Compound, Space group, System, Functional, Electron affinity χ [eV]
Zn4MnS5, Cm, "(11-4) surface, ending in Zn4MnS5 over Zn4MnS5, from the bulk band edges", DFT-HSE06, 3.33
Sr2V2O7, C2/m, "(010) surface, ending in Sr over 2 O, from the bulk band edges", DFT-r2SCAN, 1.75
NbS2F2, P-1, "(001) slab, top layer S, then SF2, from the bulk band edges", DFT-HSE06, 3.46
Ba3TiS5, I4/mcm, "(101) slab, top layer a half layer of S, then Ba, from the bulk band edges", DFT-HSE06, 3.34